Calculated properties

r2SCAN+rVV10 run on LiGa5 (P6/mmm, hexagonal) finished: formation enthalpy = 0.07 eV/atom
DFT (r2SCAN) run on Tb3Be2Ge4 (C2/m, monoclinic) finished: formation enthalpy = -0.67 eV/atom
DFT (PBEsol) run on HfGa (Pnma, orthorhombic) finished: formation enthalpy = -0.57 eV/atom
DFT (r2SCAN) run on VFeB (Pnma, orthorhombic) finished: formation enthalpy = -0.50 eV/atom
r2SCAN+rVV10 run on In2TeSe2 (Cc, monoclinic) finished: formation enthalpy = -0.58 eV/atom
DFT (r2SCAN) run on Zr27Ti26C54Se (P-1), no spin finished: formation enthalpy = -0.85 eV/atom
DFT (r2SCAN) run on Ag2MgGeS4 (I-4) finished: formation enthalpy = -0.66 eV/atom
DFT (r2SCAN) run on Ag18ZnN6Se5O18 (P1) finished: formation enthalpy = -0.05 eV/atom
DFT (r2SCAN) run on CsBS2 (Immm, orthorhombic) finished: formation enthalpy = -0.99 eV/atom
DFT (r2SCAN) run on Ca6Pt2N (P2_1/c, monoclinic) finished: formation enthalpy = -0.82 eV/atom
DFT (r2SCAN) run on Ba24CoMo7O48 (P-1, triclinic) finished: formation enthalpy = -2.73 eV/atom
DFT (r2SCAN) run on pyrochlore scandium disilicate (Fd-3m, cubic) finished: formation enthalpy = -3.37 eV/atom
r2SCAN+rVV10 run on Cs3InF6 (Fm-3m) finished: formation enthalpy = -3.00 eV/atom
DFT (r2SCAN) run on Ti5CN4 (R-3m, rhombohedral) finished: formation enthalpy = -1.76 eV/atom
DFT (r2SCAN) run on Zn36C (P-3m1, trigonal), NSP calculation finished: formation enthalpy = 0.09 eV/atom
DFT (r2SCAN) run on Ba2TaN3 (C2/c) finished: formation enthalpy = -1.32 eV/atom
r2SCAN+rVV10 run on CuHgTe2 (I-42d, tetragonal) finished: formation enthalpy = -0.09 eV/atom
DFT (r2SCAN) run on Cs2HgTe (Fm-3m) finished: formation enthalpy = -0.93 eV/atom
DFT (r2SCAN) run on Ag8Mg3PtGa4F28 (P1, triclinic) finished: formation enthalpy = -2.34 eV/atom
r2SCAN+rVV10 run on Mg23Zn8WTe32 (P-42m) finished: formation enthalpy = -0.80 eV/atom
HSEsol run on Cs7BaHg4Ge4Te16 (C2, monoclinic) finished: formation enthalpy = -0.66 eV/atom
DFT (r2SCAN) run on YMoB4 (Pbam, orthorhombic) finished: formation enthalpy = -0.67 eV/atom
DFT (r2SCAN) run on AuAl35N36 (P3m1, trigonal) finished: formation enthalpy = -1.51 eV/atom
DFT (r2SCAN) run on La3Ni2Ga2 (Pbcm, orthorhombic) finished: formation enthalpy = -0.53 eV/atom
DFT (r2SCAN) run on YZr4N (C2/c, monoclinic) finished: formation enthalpy = -0.62 eV/atom
DFT (r2SCAN) run on TmPdGa2 (Cmcm, orthorhombic) finished: formation enthalpy = -0.86 eV/atom
hybrid DFT (HSE06) run on Gd7Ni8SbO16 (C2/m, monoclinic) finished: formation enthalpy = -2.26 eV/atom
r2SCAN+rVV10 run on Th2C (R-3m, rhombohedral) finished: formation enthalpy = -0.27 eV/atom
DFT (r2SCAN) run on Cu3VS4 (I-42m, tetragonal) finished: formation enthalpy = -0.63 eV/atom
DFT (r2SCAN) run on Li3Ce4O4S4 (I-42m, tetragonal) finished: formation enthalpy = -2.76 eV/atom
r2SCANh run on Tl6PbI8 (Fm-3m, cubic) finished: formation enthalpy = -0.78 eV/atom
DFT (r2SCAN) run on InAlN2 (Pmc2_1, orthorhombic) finished: formation enthalpy = -0.83 eV/atom